According to PET-OMAD-S (machine-learned potential), tetragonal ordered Pb3CdTe0.5S0.5Se3 (space group I4mm) (remark: doubtful: the cell and its end members may not have kept one structure) has a ΔH_mix relative to Pb3CdSSe3 (P4mm) and Pb3CdTeSe3 (P4mm) of 4.937 meV/atom.